According to DFT (r2SCAN), Sr2Au4GeSi3 in P-4m2 has an electrons per atom (filled shells, Au 5d) of 9.6, a band centre from the Fermi level (filled shells, Au 5d) of -5.40 eV, an electrons per atom (filled shells, Ge 4s) of 1.7, a band centre from the Fermi level (filled shells, Ge 4s) of -8.42 eV, an electrons per atom (filled shells, Ge 4p) of 3.0 and a band centre from the Fermi level (filled shells, Ge 4p) of -3.53 eV.
According to DFT (r2SCAN), Sc3AsSe2 in C2/m has a bulk modulus of 86 GPa.